Calculated properties

| Formula | Symmetry | System | Theory | Remark | Formation energy [eV] |
|---|---|---|---|---|---|
| Al₃Ga₃As₂Sb₄ | Pm | neutral V_Al (site 3 of 3), 24-atom cell, from the pure elements | optB88-vdW | doubtful: it includes the strain energy of another functional's geometry | 2.2 |
| Rh₆NbZr | P6₃/mmc | neutral V_Nb, 48-atom cell, from the pure elements | TM | doubtful: it includes the strain energy of another functional's geometry | 5.6 |